SiI4 adsorbed on Si-terminated PtSi(011) (axes b < a < c) was studied in detailed balance with unit sticking on optB88-vdW//rev-vdW-DF2 (remark: the same calculation in rev-vdW-DF2 missed its lab check on binding energies; a pose with a barely broken bond is lower; some starts fell apart, so it may be short-lived), where its log10 of the rate constant for desorption in s⁻¹ at 200 °C equals 8.7, its log10 of the rate constant for desorption in s⁻¹ at 300 °C equals 10.0 and its log10 of the rate constant for desorption in s⁻¹ at 400 °C equals 11.0.
CH3CN adsorbed on Al/Ni-terminated NiAl(110) was studied in detailed balance with unit sticking on r2SCAN+rVV10//rev-vdW-DF2 (remark: the same calculation in rev-vdW-DF2 missed its lab check on binding energies), where its log10 of the rate constant for desorption in s⁻¹ at 200 °C equals 2.6, its log10 of the rate constant for desorption in s⁻¹ at 300 °C equals 5.0 and its log10 of the rate constant for desorption in s⁻¹ at 400 °C equals 6.7.
Within detailed balance with unit sticking on optB88-vdW//rev-vdW-DF2, AlHCl2 adsorbed on Ni(111) (remark: the same calculation in rev-vdW-DF2 missed its lab check on binding energies; some starts fell apart, so it may be short-lived) is found to have a log10 of the rate constant for desorption in s⁻¹ at 200 °C of -1.3, a log10 of the rate constant for desorption in s⁻¹ at 300 °C of 1.7 and a log10 of the rate constant for desorption in s⁻¹ at 400 °C of 3.8.
SiBr3N(CH3)2 on Si-terminated tetragonal MoSi2(112) was studied in detailed balance with unit sticking on optB88-vdW//rev-vdW-DF2 (remark: the same calculation in rev-vdW-DF2 missed its lab check on binding energies), where its log10 of the rate constant for desorption in s⁻¹ at 200 °C equals 7.9, its log10 of the rate constant for desorption in s⁻¹ at 300 °C equals 9.7 and its log10 of the rate constant for desorption in s⁻¹ at 400 °C equals 11.0.
Within detailed balance with unit sticking on optB88-vdW//rev-vdW-DF2, SiF4 on the (111) surface of molybdenum (remark: the same calculation in rev-vdW-DF2 missed its lab check on binding energies) is found to have a log10 of the rate constant for desorption in s⁻¹ at 200 °C of 11.1, a log10 of the rate constant for desorption in s⁻¹ at 300 °C of 11.7 and a log10 of the rate constant for desorption in s⁻¹ at 400 °C of 12.0.
Within detailed balance with unit sticking on r2SCAN+rVV10//rev-vdW-DF2, Al(hfac)(CH3)2 adsorbed on Rh(111) (hfac: hexafluoroacetylacetonate) (remark: the same calculation in rev-vdW-DF2 missed its lab check on binding energies; a bond is so stretched that an adsorbate may be little more than its pieces; some starts fell apart, so it may be short-lived; the slab's lower magnetic state isn't used) is found to have a log10 of the rate constant for desorption in s⁻¹ at 200 °C of -15.8, a log10 of the rate constant for desorption in s⁻¹ at 300 °C of -9.4 and a log10 of the rate constant for desorption in s⁻¹ at 400 °C of -5.0.
AlH2(Me-amd)* on Al–Co-terminated CoAl(110) (Me-amd: N,N'-dimethylacetamidinate) was studied in detailed balance with unit sticking on optB88-vdW//rev-vdW-DF2 (remark: the same calculation in rev-vdW-DF2 missed its lab check on binding energies), where its log10 of the rate constant for desorption in s⁻¹ at 200 °C equals -19.8, its log10 of the rate constant for desorption in s⁻¹ at 300 °C equals -13.4 and its log10 of the rate constant for desorption in s⁻¹ at 400 °C equals -8.8.
Within detailed balance with unit sticking on optB88-vdW//rev-vdW-DF2, the ScBr3 adsorbate on the Al/Sc-terminated Al3Sc(111) facet (remark: the same calculation in rev-vdW-DF2 missed its lab check on binding energies) is found to have a log10 of the rate constant for desorption in s⁻¹ at 200 °C of -16.6, a log10 of the rate constant for desorption in s⁻¹ at 300 °C of -10.6 and a log10 of the rate constant for desorption in s⁻¹ at 400 °C of -6.5.